r²SCAN predicts that Si segregated to the coincidence interface between W(001) and TiN(001) (W-site substitutional solute 1.5 Å off the interface plane, 1 solute per 0.80 nm², 8:9 surface-cell ratio, 45° in-plane rotation, TiN under -0.2% and -0.2% strain) (remark: not checked against measurements; an idealized interface, with no sites tried inside the TiN) has a segregation energy ΔE_seg from a bulk W substitutional site (negative if bound) of -1.81 eV.
r²SCAN+rVV10 gives butanal adsorbed on Si0.5Ge0.5(100)-(2×1), with one H on each dimer atom (coverage 0.82 per nm², intact) (remark: one random arrangement of the alloy; at best metastable, as a reacted form is lower in r2SCAN+rVV10) a d_min(O_ads···Ge_surf), nonbonded of 3.20 Å.
HSE06 on r²SCAN geometries predicts that a Ga atom (bonded to 4 O; 2.66 Å from the defect) at interstitial H (charge -1; as a hydroxyl; nearest metals In at 2.5 Å, Ga at 2.6 Å, Ga at 2.7 Å, In at 2.8 Å and Ga at 2.9 Å) in InGaZnO₄ (amorphous) (remark: such values missed their lab check; a learned potential made the glass; metals trap two of the electrons, and in HSE06 such forms are almost never as stable as charge +1) has a gallium-71 quadrupolar coupling C_Q of 27.3 MHz.
RPBE//rev-vdW-DF2 predicts that the reaction RuCp2* → Ru(Cp)* + (Cp)* on Ru(0001) precovered with 10.1 H per nm² (in-plane cell area 1.59 nm²) (remark: the search may have missed a lower arrangement of the layer; DFT didn't follow the whole path; the reactant is unbound in this method, so this means little) has a reaction barrier measured from the adsorbed reactant of 1.62 eV.
transition-state theory on ωB97M-V//r²SCAN+rVV10 predicts that the reaction O-H* + RuCpEt(CO)2 → O-Ru(C5H5)(CO)2* + C2H6 (RuCpEt(CO)2 = dicarbonyl(cyclopentadienyl)(ethyl)ruthenium) at a full inhibitor layer of (dimethylamino)trimethylsilane (bound by SiMe3(NMe2) + H* → SiC3H9* + C2H7N; 0.7 per nm²) on SiOCH, modeled as methylated amorphous SiO₂ with 2.8 Si-CH₃ and 1.4 OH per nm² (1.45 nm² slab cell, gas phase at 10 Pa) (remark: not checked against measurements; a higher saddle may lie on the way; an unconfirmed saddle; one patch of a glass that a learned potential made; the slab may have a lower form; with estimated vibrations) has a log10 of the net turnover frequency in s⁻¹ at 150 °C, neglecting competing reactions of -26.5, a log10 of the net turnover frequency in s⁻¹ at 250 °C, neglecting competing reactions of -21.7 and a log10 of the net turnover frequency in s⁻¹ at 350 °C, neglecting competing reactions of -18.4.
scalar-relativistic PBE0 predicts that an isolated neutral Os–Pt atom pair (state: lowest found, energy reference: free atoms) (remark: not checked against measurements) has an energy relative to the separated atoms at R = 0.45 Å of 7769.3 eV, an energy relative to the separated atoms at R = 0.5 Å of 5427.1 eV, an energy relative to the separated atoms at R = 0.6 Å of 2765.8 eV, an energy relative to the separated atoms at R = 0.7 Å of 1523.2 eV, an energy relative to the separated atoms at R = 0.8 Å of 874.1 eV and an energy relative to the separated atoms at R = 0.9 Å of 515.3 eV.
r²SCAN predicts that Be on C's site in 4H-SiC (P63mc) (on the quasi-cubic site of C, net spin 3 μB at charge +1 and 2 μB at charge 0) (remark: one charge is never the lowest (negative U); the same atoms are lower as another defect; the spin is unsure; such energies were too low in their lab check) has a vertical emission energy for radiative capture of an electron by the defect in charge state +1 of 1.44 eV, an E_opt (vertical), electron photoionization to the conduction band from charge 0 of 2.27 eV, a vertical emission energy for radiative hole capture at charge state 0 of 0.34 eV and a vertical hole photoionization energy of the defect in charge state +1 of 1.17 eV.
rev-vdW-DF2 gives an ordered monolayer of the phosphonic acid C11H25O3P (R-PO(OH)2 → RPO3H* + H*, R = undecyl, H* on a surface anion) on clean monoclinic HfO₂(1̄11) (grafting density 4.58 molecules/nm², 2 per simulation cell) (remark: a proton has passed between the heads, so the equation gives their average form) a number of gauche defects in the tails of 0 per cell, an average number of molecule–surface bonds of 1.5 per molecule and an average distance from the adsorbate's O to the surface Hf atoms it is bonded to of 2.16 Å.
HSE predicts that an N dangling bond (backed by three Al) with O in place of the N near the interface of Al2O3 on Al0.25Ga0.75N(0001) (interface 2 (Al₂O₃ on N-polar Al₀.₂₅Ga₀.₇₅N(0001̄)), 1.3 Å into the Al₀.₂₅Ga₀.₇₅N) (remark: one site in one model; not checked against measurements) has a passivation reaction energy (negative if exothermic) exchanging atoms with O2 molecules and N2 molecules (Fermi level at mid-gap of Al0.25Ga0.75N) of -4.55 eV.
r²SCAN+rVV10 gives TiI4 adsorbed on Si(100)-(2×1), with one Cl on each dimer atom (coverage 0.85 per nm², intact) (remark: at best metastable, as a reacted form is lower in r2SCAN+rVV10) a d_min(I_ads···Cl_surf), nonbonded of 3.81 Å and a largest Δr(I–Ti) upon adsorption of 0.008 Å.
r²SCAN ΔSCF on r²SCAN+rVV10 geometries gives a C atom (in C14H17Ru; bonded to H and 2 C, and to 2 Ru of the surface) of reacted Ru(EtCp)2 (split into C14H17Ru (on Al and Ru) and H (on Ru)) on bare RuAl(110) (coverage 1.00 per nm²) (remark: not checked against measurements; other products may be lower) a C 1s BE shift from Ru(EtCp)2 vapor (reference atom: C bonded to H, 2 C and Ru, with heavy neighbors at 1.43, 1.43 and 2.18 Å), with the work function of the surface before adsorption added of -0.50 eV, an initial-state part of the C 1s shift (relative to C bonded to H, 2 C and Ru in gaseous Ru(EtCp)2, 1.43, 1.43 and 2.18 Å from its heavy neighbours, after adding the adsorbate-free surface's work function) of 2.17 eV and a final-state (screening) part of the C 1s shift (relative to C bonded to H, 2 C and Ru in gaseous Ru(EtCp)2, 1.43, 1.43 and 2.18 Å from its heavy neighbours, after adding the adsorbate-free surface's work function) of -2.67 eV.
r²SCAN+rVV10 predicts that Sb_4/graphene (most stable isomer lying flat on the surface) has a r_min(Sb-Sb) within the cluster of 2.77 Å, a shortest distance to a surface C atom of 3.54 Å, a net atomic charge summed over the cluster, Bader method of 0.05 e, a sum of the Hirshfeld spin moments of the cluster atoms of 0.0 μB and an adhesion energy relative to the free cluster frozen in its supported geometry (positive = bound) of 0.57 eV.